Simulation summary

lanthana (space group Pnma) by PBEsol => computed minimum direct band gap 2.649 eV; vs expt.: La2O3 (C-form, Ia-3): optical gap = 5.6 eV (film, onset of strong absorption, UV absorption edge)